{"formula": "tetragonal Sb2InSn", "sg": "No. 123", "xc": "r2SCAN", "a-axis lattice constant [Å]": 4.314, "unit-cell parameter c [Å]": 6.127, "density [g/cm³]": 6.946, "mean nearest-neighbour distance [Å]": 3.051, "shortest bond length from In to its first coordination sphere [Å]": 3.051, "maximum first-shell bond length around indium [Å]": 3.063}
{"formula": "Na2GaI3", "sg": "C2/m", "case": "Immm order", "xc": "M05-2X", "calculated bandgap energy [eV]": 5.48}
{"formula": "orthorhombic InAu3", "sg": "No. 59", "case": "under biaxial strain of +2.25% in the (001) plane", "xc": "SOGGA", "remark": "doubtful", "strain energy per atom [meV per atom]": 6.959}
{"formula": "rhombohedral SrBaSbCl", "sg": "No. 160", "xc": "PBEsol+D3(BJ)", "average volume per atom [A^3/atom]": 33.4}
{"formula": "tetragonal PdSr2H4", "sg": "No. 139", "xc": "HSE06", "density [g/cm³]": 4.480, "mean nearest-neighbour distance [Å]": 2.094, "a-axis lattice constant [Å]": 3.828, "unit-cell parameter c [Å]": 14.45, "mean bond length between the Pd site and its 2 nearest neighbours [Å]": 1.667}
{"formula": "Mn2NiPdAl4", "sg": "Pmmm", "xc": "r2SCAN", "net spin moment [μ_B/atom]": 0.65}
{"formula": "CsMnCl3", "sg": "Pm-3m", "xc": "SCAN", "largest atomic spin magnetic moment [μB]": 4.400}
{"formula": "hexagonal ZnCsP", "sg": "No. 187", "xc": "BEEF-vdW", "m_h* (harmonic average over directions) [mₑ]": 0.229, "modulus of rigidity (Hill average) [GPa]": 22.05, "aggregate Young's modulus Y (VRH) [GPa]": 53.68, "C11 [GPa]": 84.76, "C12 [GPa]": 22.26}
{"formula": "Tl2ZnF4", "sg": "I4/mmm", "case": "-2% biaxial strain in the (001) plane", "xc": "HSE06", "a-axis lattice constant [Å]": 4.067, "unit-cell parameter c [Å]": 14.60, "density [g/cm³]": 7.570, "mean nearest-neighbour distance [Å]": 2.276, "shortest bond length from Tl to its first coordination sphere [Å]": 2.878, "maximum first-shell bond length around thallium [Å]": 3.101, "experimental value": "unstrained Tl2ZnF4 (K2NiF4 type, I4/mmm): a = 4.105, c = 14.1 Å"}
{"formula": "rhombohedral Zn4HgS2Te3", "sg": "No. 160", "case": "under biaxial strain of -1% in the (0001) plane", "xc": "PBEsol", "average volume per atom [A^3/atom]": 25.2}
{"formula": "tetragonal CuFe3", "sg": "No. 123", "case": "with the lattice vectors of Fe3Ir", "xc": "WC", "density of states N(E) averaged over approximately E_F ± 0.2 eV [states/eV per atom]": 0.798, "Fermi velocity averaged over the Fermi surface [10⁵ m/s]": 2.457, "spin polarisation in the vicinity of the Fermi level [%]": -39.38, "largest atomic spin magnetic moment [μB]": 2.606}
{"formula": "rhombohedral Zn4NaAs3", "sg": "No. 166", "case": "uniaxial strain ε = +1.6% along [11-20]", "xc": "HSE06", "calculated lowest direct bandgap [eV]": 0.696, "strain energy per atom [meV per atom]": 1.608, "uniaxial normal stress (compression negative) [GPa]": 1.631}
{"formula": "tetragonal ordered Cs0.5K1.5S", "sg": "No. 115", "xc": "PBEsol", "lowest Γ-point phonon frequency excluding acoustic modes (imaginary reported as negative) [cm⁻¹]": 56.11}
{"formula": "monoclinic InAg2SeS2", "sg": "No. 9", "case": "under biaxial strain of +2% in the (001) plane", "xc": "r2SCAN", "remark": "doubtful: the average over energy may be far from the value at the Fermi level itself, and can even change the other way", "density of states N(E) averaged over approximately E_F ± 0.4 eV [states/eV per atom]": 0.483}
{"formula": "tetragonal Sn2In6Ba", "sg": "No. 123", "xc": "r2SCAN", "calculated bandgap energy [eV]": 0.00}
{"formula": "Ca4RhAg3", "sg": "R-3m", "xc": "PET-MAD-S 1.6 (machine-learned potential)", "bulk modulus K [GPa]": 49}